- reaction Ru(Me-amd)2(CO)2* → Ru(Me-amd)2(CO)* + CO* on Ru(0001) precovered with 12.6 Si per nm², 1.59 nm² cell, Me-amd: N,N'-dimethylacetamidinate: optB88-vdW//rev-vdW-DF2 (remark: the same calculation in rev-vdW-DF2 missed its lab check on clean surfaces' barriers; the surface itself rearranges; an adsorbed state may be short-lived; the layer has a lower arrangement that the search missed; the layer rearranges into a lower form than its reference; the search may have missed a lower arrangement of the layer; DFT didn't follow the whole path) E<sub>a</sub> from the adsorbed reactant 0.55 eV
- SiH3(NMe2) adsorbed on fluorinated β-Ga2O3(010), with 2.9 terminal F and 8.7 bridging F per nm², adsorbed without dissociation, 0.73/nm²: r2SCAN+rVV10 (remark: the surface is metastable, as it has a lower form) shortest N-Ga bond length between adsorbate and surface 2.03 Å, shortest Si-F bond length between adsorbate and surface 1.78 Å, shortest H-Ga bond length between adsorbate and surface 1.72 Å, largest Δr(Si–H) upon adsorption 0.153 Å, largest Δr(Si–N) upon adsorption 0.144 Å, largest Δr(C–N) upon adsorption 0.046 Å
- ferroelectric LiTaO3 (R3c), Mo on Li's site: HSE06 hybrid DFT nearest-neighbor Mo-O distance (charge state +5) 1.81 Å, off-centre displacement of the Mo atom at charge +5 0.14 Å, nearest-neighbor Mo-O distance (charge state +4) 1.81 Å, off-centre displacement of the Mo atom at charge +4 0.17 Å, nearest-neighbor Mo-O distance (charge state +3) 1.93 Å, off-centre displacement of the Mo atom at charge +3 0.18 Å
- fragmentation of an isolated Mo(CO)₂(NO) molecule into Mo(CO)(NO)⁻ and CO upon electron attachment: ωB97M-V//ωB97X-D3(BJ) (remark: not checked against measurements; spin-contaminated) thermochemical threshold at 0 K 0.32 eV
- OZn (P6<sub>3</sub>mc), I2 stacking fault on (0001), free-hole density of 10×10²⁰ /cm³: r2SCAN meta-GGA (remark: not checked against measurements) fault energy per unit area 67.2 mJ/m²
- C<sub>2</sub>H<sub>4</sub> adsorbed on the clean, buckled-dimer Ge(100)-p(2×2) surface, adsorbed without dissociation, 0.78/nm²: RPBE-D3//r2SCAN+rVV10 (remark: the same calculation in r2SCAN+rVV10 missed its lab check) adsorption energy (negative if bound) -0.85 eV
- CHCHCHCHC(C)O + O → CCHCHCHC(C)O + OH reaction with all species adsorbed on Ir(211): RPBE//rev-vdW-DF2 (remark: a much lower path may exist) activation barrier with respect to the separately adsorbed reactants 1.94 eV
- germanium-doped wurtzite Al<sub>0.67</sub>Sc<sub>0.33</sub>N (6.25% of the cation sites) with 2.08% compensating cation vacancies, σ = 0, single SQS configuration, Al<sub>28</sub>Sc<sub>16</sub>Ge<sub>3</sub>N<sub>48</sub>: DFT (PBEsol) stiffened longitudinal acoustic velocity along c 8.15 km/s
- gas-phase reaction InF3(OH2) → InF3 + H2O: ωB97M-V//PBE0-D3(BJ) (remark: this method missed its lab check) DH_298 (bond dissociation enthalpy) 95.7 kJ/mol, reaction Gibbs free energy at 298 K and 1 bar 60 kJ/mol, reaction Gibbs free energy at 500 K and 1 bar 34 kJ/mol, reaction Gibbs free energy at 700 K and 1 bar 10 kJ/mol
- bare W(110) slab, reaction Hf(NMe2)4 → C8H23HfN4* + H* (by C-H scission; Hf(NMe2)4 = tetrakis(dimethylamido)hafnium) at a full inhibitor layer of benzotriazole (bound by benzotriazole → C6H5N3*; 2.0 per nm²), less one molecule per cell,, surface cell area 1.48 nm², p = 10 Pa: transition-state theory on rev-vdW-DF2//r2SCAN+rVV10 (remark: not checked against measurements; with estimated vibrations) activation energy of the reaction from the adsorbed state, from the local Arrhenius slope at 250 °C 0.42 eV, log10(k/s⁻¹) from the adsorbed state at 250 °C 9.0, log10(k<sub>rev</sub>/s⁻¹) at 250 °C 1.8, log10 of the reaction probability at 250 °C 0.0
- unimolecular gas-phase decomposition of B(CO) to B + CO: ωB97M-V//ωB97X-D3(BJ) (remark: not checked against measurements) bond dissociation energy (BDE) at 0 K 0.94 eV
- amorphous form of InGaZnO<sub>4</sub>, Zn atom (neighbours O at 1.90, 2.11, 2.12, 2.14 and 2.18 Å; nearest metal Ga at 2.82 Å), defect-free, melt-quenched sample 2: r2SCAN ΔSCF (remark: not checked against measurements; a learned potential made the glass) Zn 2p core-level binding energy shift relative to the Zn average in the defect-free film 0.00 eV
- hydroxylated α-cristobalite SiO<sub>2</sub>(101) (single silanols, 4.9 OH/nm²), band of the O-H stretch of weakly hydrogen-bonded OH bonded to Si (2 modes per cell) at the reacting site before the step O-H* + HfCp(NMe2)3 → O-Hf(C5H5)(NMe2)2* + HNMe2, 1.6 nm² supercell: DFT (PBEsol) (remark: not checked against measurements) IR intensity per cell with the field normal to the surface 29 km/mol
- aqueous oxidation of the Si-Si bond of SiH2(OH)-SiH2PH2 (a cluster model of phosphorus-doped silicon) by H2O2, explicit solvation by 3 extra waters, 1 molar etchant, oxidation in more than one elementary step: B3LYP-D4/C-PCM (remark: this method missed its lab check) ΔG at 25 °C from the lower to the upper of the two points defining the ωB97M-V barrier 80.3 kJ/mol
- interstitial Rb solute atom in organically modified silicate glass (SiCOH) with two methyl groups to every three Si, charge q = +1, average of all cells: HSE06 on r2SCAN geometries (remark: not checked against measurements; the glass is a bond-switching model) ΔE‡ for 10 Å migration from the lowest-energy site 0.86 eV
- gaseous RuCl3Br, name: bromotrichlororuthenium: binary-encounter-Bethe (BEB) theory on Hartree-Fock orbitals with an ωB97M-V threshold (remark: not checked against measurements; Hartree-Fock's electronic state may differ from DFT's; a ground state's spin is unsure) total EI cross section (10 eV) 0.0784 Å², total EI cross section (12 eV) 0.646 Å², total EI cross section (15 eV) 2.25 Å², total EI cross section (20 eV) 6.29 Å², total EI cross section (30 eV) 11.7 Å², total EI cross section (50 eV) 16.0 Å²
- bare Cu(111), surface Cu atom (bonded to 9 Cu, and to I and Hf of the adsorbate; 0.1 Å above the adsorbate-free surface's top heavy atom; one of 3 alike) beside intact adsorbed HfI4, coverage 1.14 per nm²: PBEsol ΔSCF on r2SCAN+rVV10 geometries (remark: its lab check passed, but had no case like this) Cu 2p3/2 core-level binding energy relative to E<sub>F</sub> (calibrated against one experimental peak) 932.71 eV, Cu 2p3/2 BE shift from the substrate signal -0.10 eV
- gaseous Re(O)H, name: hydridooxorhenium: r2SCAN-D4//ωB97X-D3(BJ) (remark: not checked against measurements) anion vertical electron detachment energy (VEDE) 1.51 eV
- clean 2×1-reconstructed Si(001) surface, band of the Ge-H stretch of GeH bonded to three Si (one mode per cell) at the reacting site after the step AsH3(g) → AsH2* + H* (at neighbouring atoms of two dimers in one row (bare Ge and bare Ge)), 2.4 nm² supercell: DFT (PBEsol) (remark: the product may have lower forms) harmonic vibrational frequency 2027 cm⁻¹
- β-Si3N4 (P63/m), As on Si's site, charge +1, no free-carrier scattering, 1e20 defects/cm³, 300 K, relaxation-time approximation: HSE06 (partly with r2SCAN force constants) + T-matrix and Boltzmann transport (remark: the same calculation in r2SCAN missed its lab check on dopants that give free carriers; the defect's scattering is probably a little low; this method makes the pure crystal's conductivity far too high) cut-off frequency below which phonon modes account for 50% of the lattice heat conduction 3.6 THz, phonon mean free path (MFP) at which cumulative κ reaches 50% of the total 360 nm
- bare Mo(110), reaction Mo(CO)6 → Mo(CO)5* + CO* at a full inhibitor layer of butyl(dimethylamino)dimethylsilane (bound by SiMe2(nBu)(NMe2) → SiC8H20N* + ½ H2; 2.0 per nm²), less one molecule per cell,, 1.54 nm² cell, gas at 10 Pa: transition-state theory on rev-vdW-DF2//r2SCAN+rVV10 (remark: not checked against measurements; with estimated vibrations) log10(k<sub>rev</sub>/s⁻¹) at 250 °C 9.3, log10 of the reaction probability at 250 °C 0.0
- Cu(hfac)2 adsorbed on Al-terminated θ-CuAl2(001), hfac: hexafluoroacetylacetonate: detailed balance with unit sticking on rev-vdW-DF2 (remark: this method missed its lab check on binding energies) common logarithm of the desorption rate coefficient k<sub>des</sub> in s⁻¹ at 200 °C -45.8, common logarithm of the desorption rate coefficient k<sub>des</sub> in s⁻¹ at 300 °C -34.4, common logarithm of the desorption rate coefficient k<sub>des</sub> in s⁻¹ at 400 °C -26.3
- isolated neutral Si–Sb atom pair, lowest-lying state found, measured from the free-atom dissociation limit: scalar-relativistic ωB97M-V (remark: not checked against measurements) interaction energy at a separation of 2.2 Å -2.585 eV
- polar o-Hf<sub>0.5</sub>Zr<sub>0.5</sub>O<sub>2</sub> with 6.25% of the cations replaced by Y and 1.56% of the O sites left vacant as compensation, (111) film with ε<sub>xx</sub> = ε<sub>yy</sub> = +2% in the film plane, one quasirandom Hf<sub>15</sub>Zr<sub>15</sub>Y<sub>2</sub>O<sub>63</sub> supercell, monodomain, index 1 for the long axis, index 3 for the polarization direction relative to fluorite: DFT-LDA (remark: not checked against measurements) e<sub>33</sub> -1.25 C/m2, e<sub>31</sub> -1.31 C/m2, e<sub>32</sub> -1.57 C/m2, e<sub>15</sub> -0.15 C/m2, e<sub>24</sub> 0.81 C/m2
- a-In-Ga-O (cation ratio In:Ga = 3:1), In atom (bonded to 6 O at 2.04 to 2.30 Å), defect-free, melt-quenched sample 3: r2SCAN with semicore states (remark: such values missed their lab check, which had only other elements; a learned potential made the glass) ¹¹⁵In NMR quadrupolar coupling parameter C_Q 213 MHz
- Ru(EtCp)2 adsorbed on fluorinated monoclinic ZrO2(-111), with 18.0 F per nm², adsorbed without dissociation, 0.75/nm²: r2SCAN+rVV10 (remark: the surface is metastable, as it has a lower form) total Bader charge summed over the adsorbate atoms, net of nuclear charge 0.07 e, vacuum level shift upon adsorption -0.42 eV
- gaseous LaH2(OH), name: dihydrido(hydroxo)lanthanum: B2GP-PLYP-D3(BJ)//ωB97X-D3(BJ) (remark: not checked against measurements) vertical ionization energy 8.48 eV, IP_ad (cation rearranges during geometry optimization) 6.09 eV, electron affinity at the fixed neutral geometry 0.56 eV, EA (adiabatic) 0.65 eV, anion vertical electron detachment energy (VEDE) 0.73 eV
- amorphous In-Ga oxide (In:Ga = 1:1), Ga atom (bonded to 4 O; 2.21 Å from the defect) at interstitial H (charge -1; as H on metal; nearest metals Ga at 1.7 Å, Ga at 2.2 Å, In at 2.3 Å, In at 2.9 Å and Ga at 3.1 Å): HSE06 on r2SCAN geometries (remark: such values missed their lab check; a learned potential made the glass; usually not the lowest form at this charge; includes a lasting rearrangement of the glass) ⁷¹Ga QCC (C_Q) 25.1 MHz
- Ni3Ti-type HfPt<sub>3</sub>, geometry optimized at the r²SCAN level: HSE06 + Boltzmann transport with a constant mean free path (remark: not checked against measurements) transverse ordinary magnetoresistance Δρ/ρ<sub>0</sub> (three-axis mean, B × mean free path = 100 T·nm) 1.4 %, transverse ordinary magnetoresistance Δρ/ρ<sub>0</sub> (three-axis mean, B × mean free path = 1000 T·nm) 71 %, orbital contribution to the longitudinal magnetoresistance at Bλ = 100 T nm, averaged over x, y and z 0.24 %, orbital contribution to the longitudinal magnetoresistance at Bλ = 1000 T nm, averaged over x, y and z 4.9 %
- TiN(111) with 1 ML O on the next N sites, H on 1/3 of the O, and adsorbed MoCl<sub>5</sub>, adsorbed without dissociation, 1.08/nm²: r2SCAN+rVV10 (remark: an idealized termination; a bond of the surface opens) adsorption-induced deformation energy of the surface 2.84 eV, distortion energy of the adsorbate, E<sub>dist</sub>,ads 1.68 eV, interaction energy between the deformed adsorbate and the deformed surface -6.79 eV, ΔE<sub>c</sub>,nl on adsorption (nonlocal dispersion term) -0.39 eV, change in zero-point vibrational energy on adsorption 0.01 eV, maximum harmonic frequency of the adsorbate 409 cm⁻¹
- AlH adsorbed on CoAl(110) exposing both Al and Co atoms: r2SCAN+rVV10//rev-vdW-DF2 (remark: the same calculation in rev-vdW-DF2 missed its lab check; the slab's lower magnetic state isn't used) formation energy from bulk Al and gaseous H<sub>2</sub> -1.13 eV
- Mo adatom on Mo(1 ML)/Ta(110), pseudomorphic: transition-state theory on RPBE with r2SCAN+rVV10's prefactor (remark: not checked against measurements; the added element's arrangement is assumed) jump rate per path along the easiest diffusion direction at 25 °C 33 s⁻¹, jump rate per path along the easiest diffusion direction at 100 °C 4600 s⁻¹, jump rate per path along the easiest diffusion direction at 250 °C 1.3e+06 s⁻¹, jump rate per path along the easiest diffusion direction at 400 °C 2.8e+07 s⁻¹